First-principles data

## Ta4As5P3 (space group P1)
DFT-HSE06 results
remark: doubtful: it includes the strain energy of another functional's geometry
energy of mixing from TaAs2 and TaP2 in the C2/m structure: 13.08 meV/atom

## triclinic ordered TaAs₀.₇₅P₁.₂₅ (space group P1)
DFT-HSE06 results
remark: doubtful: it includes the strain energy of another functional's geometry
energy of mixing from TaAs2 and TaP2 in the C2/m structure: 11.92 meV/atom